Ti₃GaC (titanium gallium carbide) (#63)
functional: r2SCAN
volume: 14 Å³ per atom

P212121 BaSiO3(001) on R-3m KHoS2(10-14)
functional: r2SCAN+rVV10 with HSE06 band edges
remark: 4f levels left out
valence offset (film less substrate): -1.91 eV
conduction offset (film less substrate): 1.37 eV

Al (100) (Fm3̄m)/La₂Si₂O₇ (100) (P2₁/c) interface
functional: r2SCAN+rVV10 with HSE06 band edges
remark: this method failed a lab check: a barrier's change between two metals on one substrate
electron barrier: 4.32 eV
hole barrier: 2.63 eV

Zr(0001) on LiF(110) (rock salt structure)
functional: r2SCAN+rVV10
spacing: 2.48 Å

spinel In₂ZnO₄ (#227)
functional: r2SCAN
bulk modulus: 157 GPa

monolayer PtTe₂ in contact with HfSiS
functional: r2SCAN+rVV10 with HSE06 band edges
remark: this method failed a lab check: a barrier's change between two contacts, against spectra
electron barrier: 0.820 eV

In₀.₁₈₇₅Ga₀.₈₁₂₅As₀.₀₆₂₅Sb₀.₉₃₇₅–AlAs₀.₁₂₅Sb₀.₈₇₅ heterointerface (substrate: GaSb(001))
functional: HSE06 with spin–orbit coupling
electron barrier from the first layer into the second: 0.586 eV
hole barrier from the first layer into the second: 0.542 eV
computed first layer's gap: 0.380 eV
computed second layer's gap: 1.51 eV

YB₃ (yttrium boride) (#26)
functional: r2SCAN
density: 4.57 g/cm³
energy above competing phases: 64 meV/atom
cohesive energy: 6.27 eV/atom
states at Fermi level: 0.14 per eV per atom

NaBr (100) (Fm3̄m)/TlBiS₂ (101̄4) (R3̄m) interface
functional: r2SCAN+rVV10 with HSE06 band edges
valence offset (film less substrate): -2.30 eV
conduction offset (film less substrate): 2.65 eV

BaO₂ (001) (I4/mmm)/GeSb₂Te₄ (0001) (R3̄m) interface
functional: r2SCAN+rVV10 with HSE06 band edges
valence offset (film less substrate): -1.08 eV
conduction offset (film less substrate): 2.55 eV

SrTiO₃ (110) (Pm3̄m) deposited on Bi₂Al₄O₉ (010) (Pbam)
functional: r2SCAN+rVV10
work of separation: 0.353 J/m²
shortest distance across: 2.71 Å
interface dipole: -0.187 eV

Ta (110) (Im3̄m) deposited on AlGaN₂ (100) (Pmc2₁) [wurtzite (11-20)], coincidence cell 2
functional: r2SCAN+rVV10
shortest distance across: 2.07 Å
interface dipole: 0.873 eV